CaP2Pd2(100) in I4/mmm, film 4.1 angstroms in thickness by PBE (remark: doubtful) → work function φ 3.77 eV
Al4CoRu(11-20) in R-3m, film 6.1 angstroms in thickness by PBE → work function φ 4.33 eV
MnP-type PtSi(001), film 11.8 angstroms in thickness by PBEsol → work function φ 4.77 eV; vs lab value: PtSi (Pnma): work function = 5.4 eV (approximate mid-value of reported values)
epsilon-FeSi(001), film 6.7 angstroms in thickness by BLYP (remark: doubtful) → work function φ 4.28 eV
Au3In(100) in Pmmn, film 9.4 angstroms in thickness by BLYP → work function φ 4.54 eV
ZrTe2 in P-3m1, sheet, 4 layers by LDA → work function φ 5.13 eV
CoNiSi4(001) in C2/m, film 6.4 angstroms in thickness by PBEsol → work function φ 4.99 eV
BaCuO3Sr(010) in Imm2, film 4.0 angstroms in thickness by PBEsol → work function φ 3.20 eV